Simulation summary

Task: estimate the AM05 result for LaPtGa3 in No. 107 (remark: doubtful: it includes the strain energy of another functional's geometry).
Answer: formation energy -0.84 eV per atom

Q: What does MACE-MPA-0 (machine-learned potential) give for ZrPd2PtSi4 in No. 6?
A: The formation energy is -0.55 eV per atom.

Task: estimate the MACE-MPA-0+D3(BJ) (machine-learned potential) result for Mo3SSe5 in Cm.
Answer: formation energy -0.75 eV per atom

Task: estimate the MACE-MPA-0 (machine-learned potential) result for ScGa2N3 in No. 38.
Answer: formation energy -0.76 eV per atom

Q: What does GGA-PBEsol give for CuSn5Sb4 in I4/mmm?
A: The formation energy is 0.06 eV per atom.

Task: estimate the GGA-PBEsol result for Ni5Ag3 in No. 25.
Answer: formation energy 0.25 eV per atom

Q: What does PET-MAD-S 1.6 (machine-learned potential) give for Mg3La4Ag in No. 123?
A: The formation energy is -0.16 eV per atom.

Q: What does SevenNet-l3i5 (machine-learned potential) give for Ca2OSe in No. 129?
A: The formation energy is -2.42 eV per atom.

Q: What does AM05 give for Cs2ReF6 in P-3m1 (remark: doubtful: it includes the strain energy of another functional's geometry)?
A: The formation energy is -2.60 eV per atom.

Task: estimate the r²SCAN result for ordered Ge0.2Si0.8C in No. 8.
Answer: formation energy -0.22 eV per atom

Task: estimate the SOGGA result for ordered SrPd2As1.5Sb0.5 in No. 115.
Answer: formation energy -0.77 eV per atom

Task: estimate the LDA result for AgNi2VS4 in P-42m (remark: doubtful: it includes the strain energy of another functional's geometry).
Answer: formation energy -0.63 eV per atom

Q: What does GGA-PBEsol give for BaBiCuS2Se in No. 63?
A: The formation energy is -0.94 eV per atom.

Task: estimate the GGA-PBEsol result for Hf2InC MAX phase in No. 194.
Answer: formation energy -0.79 eV per atom

Q: What does SevenNet-l3i5+D3(BJ) (machine-learned potential) give for C16H22Br6F2As2Sn in No. 2?
A: The formation energy is -0.27 eV per atom.

Task: estimate the rev-vdW-DF2 result for ZnGa2S4 in No. 164.
Answer: formation energy -0.70 eV per atom

Q: What does r²SCAN give for LaNb2Al4 in No. 139?
A: The formation energy is -0.40 eV per atom.

Task: estimate the HSE06+D3(BJ) result for ordered Hf0.2Ti0.8Te2 in No. 164 (remark: doubtful: it includes the strain energy of another functional's geometry).
Answer: formation energy -0.83 eV per atom

Q: What does r2SCAN+D3(BJ) give for C6H14N2Te10 in P-1?
A: The formation energy is 0.25 eV per atom.

Task: estimate the PET-OMat-S (machine-learned potential) result for Pb4ZnSe2Te3 in No. 107.
Answer: formation energy -0.38 eV per atom

Task: estimate the GGA-PBEsol result for Y2NOCl in P3m1.
Answer: formation energy -2.60 eV per atom

Q: What does r2SCAN+D3(BJ) give for LiCdCl3 in Cmc21?
A: The formation energy is -1.65 eV per atom.

Q: What does MACE-MPA-0 (machine-learned potential) give for WZrS2Se2 in No. 156 (remark: doubtful: it includes the strain energy of another functional's geometry)?
A: The formation energy is -0.86 eV per atom.

Q: What does GGA-PBEsol give for Zr4MoIr3 in I4/mmm?
A: The formation energy is -0.69 eV per atom.

Q: What does GGA-PBEsol give for CaNiSnGe2 in I4mm?
A: The formation energy is -0.44 eV per atom.

Task: estimate the PET-OMat-S (machine-learned potential) result for SrFeSn2Ge in No. 107.
Answer: formation energy -0.27 eV per atom

Q: What does SevenNet-l3i5 (machine-learned potential) give for WCo2Al in Fm-3m?
A: The formation energy is -0.28 eV per atom.

Task: estimate the GGA-PBEsol result for Ni9ZnSb2 in No. 139 (ordered, space group I4/mmm, 67% unlike pairs).
Answer: formation energy -0.18 eV per atom

Task: estimate the MACE-MPA-0 (machine-learned potential) result for Ru3B2 in No. 74.
Answer: formation energy -0.06 eV per atom

Task: estimate the r²SCAN result for BaYSb in No. 139.
Answer: formation energy -1.01 eV per atom

Task: estimate the vdW-DF2 result for HgGe2O5 in No. 2 (remark: doubtful: it includes the strain energy of another functional's geometry).
Answer: formation energy -1.33 eV per atom

Q: What does SevenNet-l3i5 (machine-learned potential) give for BaEuCu2Se2F2 in No. 99?
A: The formation energy is -2.01 eV per atom.